Formula & Symmetry & Case & Theory & Density of states within about 0.2 eV of the Fermi level [states/eV per atom] & Energy relative to the unstrained cell [meV/atom] & Uniaxial stress, positive in tension [GPa] \\
\hline
Sn2S3Te & P3m1 & +1.5% uniaxial strain along [1-100] & rev-vdW-DF2 & 0.257 & 1.072 & 0.900 \\